{"formula": "gaseous H3PO3", "case": "name: phosphonic acid", "xc": "G0W0@ωB97X-D3(BJ)//ωB97X-D3(BJ)", "binding energy of occupied level 1 (counted from the highest, with levels of like energy grouped) [eV]": 11.8, "binding energy of occupied level 2 (counted from the highest, with levels of like energy grouped) [eV]": 13.3, "binding energy of occupied level 3 (counted from the highest, with levels of like energy grouped) [eV]": 14.0, "binding energy of occupied level 4 (counted from the highest, with levels of like energy grouped) [eV]": 15.7, "binding energy of occupied level 5 (counted from the highest, with levels of like energy grouped) [eV]": 16.7, "binding energy of occupied level 6 (counted from the highest, with levels of like energy grouped) [eV]": 17.4}
{"formula": "gaseous Ge(CH2tBu)Cl3", "case": "name: trichloro(neopentyl)germane", "xc": "G0W0@ωB97X-D3(BJ)//ωB97X-D3(BJ)", "binding energy of occupied level 1 (counted from the highest, with levels of like energy grouped) [eV]": 11.0, "binding energy of occupied level 2 (counted from the highest, with levels of like energy grouped) [eV]": 11.7, "binding energy of occupied level 3 (counted from the highest, with levels of like energy grouped) [eV]": 12.1, "binding energy of occupied level 4 (counted from the highest, with levels of like energy grouped) [eV]": 12.3, "binding energy of occupied level 5 (counted from the highest, with levels of like energy grouped) [eV]": 12.4, "binding energy of occupied level 6 (counted from the highest, with levels of like energy grouped) [eV]": 12.7}
{"formula": "gaseous HfCl(NMe2)2", "case": "name: chlorobis(dimethylamido)hafnium", "xc": "G0W0@ωB97X-D3(BJ)//ωB97X-D3(BJ)", "remark": "not checked against measurements", "binding energy of occupied level 1 (counted from the highest, with levels of like energy grouped) [eV]": 6.2, "binding energy of occupied level 2 (counted from the highest, with levels of like energy grouped) [eV]": 8.6, "binding energy of occupied level 3 (counted from the highest, with levels of like energy grouped) [eV]": 8.9, "binding energy of occupied level 4 (counted from the highest, with levels of like energy grouped) [eV]": 10.9, "binding energy of occupied level 5 (counted from the highest, with levels of like energy grouped) [eV]": 11.4, "binding energy of occupied level 6 (counted from the highest, with levels of like energy grouped) [eV]": 11.5}
{"formula": "gaseous ZnMe(OMe)", "case": "name: methoxo(methyl)zinc", "xc": "G0W0@ωB97X-D3(BJ)//ωB97X-D3(BJ)", "binding energy of occupied level 1 (counted from the highest, with levels of like energy grouped) [eV]": 9.8}
{"formula": "gaseous Mo(MeCp)(CO)", "case": "name: carbonyl(methylcyclopentadienyl)molybdenum", "xc": "G0W0@ωB97X-D3(BJ)//ωB97X-D3(BJ)", "remark": "not checked against measurements; a ground state's spin is unsure", "binding energy of occupied level 1 (counted from the highest, with levels of like energy grouped) [eV]": 6.5, "binding energy of occupied level 2 (counted from the highest, with levels of like energy grouped) [eV]": 6.6, "binding energy of occupied level 3 (counted from the highest, with levels of like energy grouped) [eV]": 6.9, "binding energy of occupied level 4 (counted from the highest, with levels of like energy grouped) [eV]": 7.1, "binding energy of occupied level 5 (counted from the highest, with levels of like energy grouped) [eV]": 9.2, "binding energy of occupied level 6 (counted from the highest, with levels of like energy grouped) [eV]": 9.6}
{"formula": "gaseous Si(allyl)Cl3", "case": "name: (allyl)trichlorosilane", "xc": "G0W0@ωB97X-D3(BJ)//ωB97X-D3(BJ)", "binding energy of occupied level 1 (counted from the highest, with levels of like energy grouped) [eV]": 10.0, "binding energy of occupied level 2 (counted from the highest, with levels of like energy grouped) [eV]": 11.8, "binding energy of occupied level 3 (counted from the highest, with levels of like energy grouped) [eV]": 12.1, "binding energy of occupied level 4 (counted from the highest, with levels of like energy grouped) [eV]": 12.8, "binding energy of occupied level 5 (counted from the highest, with levels of like energy grouped) [eV]": 13.2, "binding energy of occupied level 6 (counted from the highest, with levels of like energy grouped) [eV]": 13.8}
{"formula": "gaseous NiCl2(PH3)", "case": "name: dichloro(phosphine)nickel", "xc": "G0W0@ωB97X-D3(BJ)//ωB97X-D3(BJ)", "remark": "not checked against measurements", "binding energy of occupied level 1 (counted from the highest, with levels of like energy grouped) [eV]": 9.9, "binding energy of occupied level 2 (counted from the highest, with levels of like energy grouped) [eV]": 10.2, "binding energy of occupied level 3 (counted from the highest, with levels of like energy grouped) [eV]": 10.7, "binding energy of occupied level 4 (counted from the highest, with levels of like energy grouped) [eV]": 10.9, "binding energy of occupied level 5 (counted from the highest, with levels of like energy grouped) [eV]": 11.0, "binding energy of occupied level 6 (counted from the highest, with levels of like energy grouped) [eV]": 11.2}
{"formula": "gaseous SbH2(OiPr)", "case": "name: dihydrido(isopropoxo)antimony", "xc": "G0W0@ωB97X-D3(BJ)//ωB97X-D3(BJ)", "binding energy of occupied level 1 (counted from the highest, with levels of like energy grouped) [eV]": 9.8}
{"formula": "gaseous SeHPh", "case": "name: hydrido(phenyl)selenium", "xc": "G0W0@ωB97X-D3(BJ)//ωB97X-D3(BJ)", "binding energy of occupied level 1 (counted from the highest, with levels of like energy grouped) [eV]": 8.2, "binding energy of occupied level 2 (counted from the highest, with levels of like energy grouped) [eV]": 9.4, "binding energy of occupied level 3 (counted from the highest, with levels of like energy grouped) [eV]": 10.4, "binding energy of occupied level 4 (counted from the highest, with levels of like energy grouped) [eV]": 11.5, "binding energy of occupied level 5 (counted from the highest, with levels of like energy grouped) [eV]": 12.5, "binding energy of occupied level 6 (counted from the highest, with levels of like energy grouped) [eV]": 13.0}
{"formula": "gaseous BMe(NEt2)", "case": "name: (diethylamido)(methyl)boron", "xc": "G0W0@ωB97X-D3(BJ)//ωB97X-D3(BJ)", "remark": "not checked against measurements", "binding energy of occupied level 1 (counted from the highest, with levels of like energy grouped) [eV]": 7.1, "binding energy of occupied level 2 (counted from the highest, with levels of like energy grouped) [eV]": 9.5, "binding energy of occupied level 3 (counted from the highest, with levels of like energy grouped) [eV]": 12.1, "binding energy of occupied level 4 (counted from the highest, with levels of like energy grouped) [eV]": 12.6, "binding energy of occupied level 5 (counted from the highest, with levels of like energy grouped) [eV]": 12.8, "binding energy of occupied level 6 (counted from the highest, with levels of like energy grouped) [eV]": 13.3}
{"formula": "gaseous Zn(OSiMe3)", "case": "name: (trimethylsiloxo)zinc", "xc": "G0W0@ωB97X-D3(BJ)//ωB97X-D3(BJ)", "remark": "not checked against measurements", "binding energy of occupied level 1 (counted from the highest, with levels of like energy grouped) [eV]": 8.6, "binding energy of occupied level 2 (counted from the highest, with levels of like energy grouped) [eV]": 10.0, "binding energy of occupied level 3 (counted from the highest, with levels of like energy grouped) [eV]": 10.2, "binding energy of occupied level 4 (counted from the highest, with levels of like energy grouped) [eV]": 11.6, "binding energy of occupied level 5 (counted from the highest, with levels of like energy grouped) [eV]": 12.5, "binding energy of occupied level 6 (counted from the highest, with levels of like energy grouped) [eV]": 12.8}
{"formula": "gaseous BMe2Cl", "case": "name: chlorodimethylborane", "xc": "G0W0@ωB97X-D3(BJ)//ωB97X-D3(BJ)", "binding energy of occupied level 1 (counted from the highest, with levels of like energy grouped) [eV]": 11.0, "binding energy of occupied level 2 (counted from the highest, with levels of like energy grouped) [eV]": 12.1, "binding energy of occupied level 3 (counted from the highest, with levels of like energy grouped) [eV]": 12.7, "binding energy of occupied level 4 (counted from the highest, with levels of like energy grouped) [eV]": 12.8, "binding energy of occupied level 5 (counted from the highest, with levels of like energy grouped) [eV]": 14.1, "binding energy of occupied level 6 (counted from the highest, with levels of like energy grouped) [eV]": 14.6}
{"formula": "gaseous MgCl(OEt)", "case": "name: chloro(ethoxo)magnesium", "xc": "G0W0@ωB97X-D3(BJ)//ωB97X-D3(BJ)", "binding energy of occupied level 1 (counted from the highest, with levels of like energy grouped) [eV]": 10.1}
{"formula": "gaseous GeMe3(O2CH)", "case": "name: (formato)trimethylgermane", "xc": "G0W0@ωB97X-D3(BJ)//ωB97X-D3(BJ)", "binding energy of occupied level 1 (counted from the highest, with levels of like energy grouped) [eV]": 10.7, "binding energy of occupied level 2 (counted from the highest, with levels of like energy grouped) [eV]": 10.8, "binding energy of occupied level 3 (counted from the highest, with levels of like energy grouped) [eV]": 11.0, "binding energy of occupied level 4 (counted from the highest, with levels of like energy grouped) [eV]": 11.8, "binding energy of occupied level 5 (counted from the highest, with levels of like energy grouped) [eV]": 12.2, "binding energy of occupied level 6 (counted from the highest, with levels of like energy grouped) [eV]": 14.1}
{"formula": "gaseous TaCl2Br", "case": "name: bromodichlorotantalum", "xc": "G0W0@ωB97X-D3(BJ)//ωB97X-D3(BJ)", "remark": "not checked against measurements; a ground state's spin is unsure", "binding energy of occupied level 1 (counted from the highest, with levels of like energy grouped) [eV]": 7.5, "binding energy of occupied level 2 (counted from the highest, with levels of like energy grouped) [eV]": 8.7, "binding energy of occupied level 3 (counted from the highest, with levels of like energy grouped) [eV]": 11.1, "binding energy of occupied level 4 (counted from the highest, with levels of like energy grouped) [eV]": 11.6, "binding energy of occupied level 5 (counted from the highest, with levels of like energy grouped) [eV]": 12.3, "binding energy of occupied level 6 (counted from the highest, with levels of like energy grouped) [eV]": 12.7}
{"formula": "gaseous AlMe(NHMe)", "case": "name: methyl(methylamido)aluminium", "xc": "G0W0@ωB97X-D3(BJ)//ωB97X-D3(BJ)", "remark": "not checked against measurements", "binding energy of occupied level 1 (counted from the highest, with levels of like energy grouped) [eV]": 7.5, "binding energy of occupied level 2 (counted from the highest, with levels of like energy grouped) [eV]": 9.1, "binding energy of occupied level 3 (counted from the highest, with levels of like energy grouped) [eV]": 10.7, "binding energy of occupied level 4 (counted from the highest, with levels of like energy grouped) [eV]": 11.2, "binding energy of occupied level 5 (counted from the highest, with levels of like energy grouped) [eV]": 13.0, "binding energy of occupied level 6 (counted from the highest, with levels of like energy grouped) [eV]": 13.9}